According to r²SCAN on HSE06 geometries, Cl on O's site next to Y on Al's site in α-Al2O3 (space group R-3c) (charge +2, spin 1/2, about C1 symmetry, nucleus: O with 3 Al at 1.86 to 1.94 Å and 1 Y at 2.09 Å, 2.2 Å from the atom with the most spin) has an e²qQ/h for ¹⁷O of -2.66 MHz and a site spin magnetisation (Voronoi-cell integration) of 0.188 electrons.